MgNiAl3 (P2_1/m) by r²SCAN → avg. Bader vol. (Mg) 7.4 Å³, avg. Bader vol. (Ni) 30.5 Å³, avg. Bader vol. (Al) 14.4 Å³
Ca4PtZn (C2/c) by r²SCAN → avg. Bader vol. (Ca) 19.4 Å³, avg. Bader vol. (Pt) 44.0 Å³, avg. Bader vol. (Zn) 57.8 Å³
KAsO2 (Pbcm) by r²SCAN → avg. Bader vol. (K) 19.2 Å³, avg. Bader vol. (As) 19.8 Å³, avg. Bader vol. (O) 16.5 Å³
LaAg3Si2 (C2/m) by r²SCAN → avg. Bader vol. (La) 22.4 Å³, avg. Bader vol. (Ag) 19.0 Å³, avg. Bader vol. (Si) 19.5 Å³